Computed values

When rhombohedral silver gallate in R3m is calculated with r²SCAN, the basal-plane hole effective mass is 2.4 m_e and the effective hole mass along the crystallographic c axis is 1.1 m_e.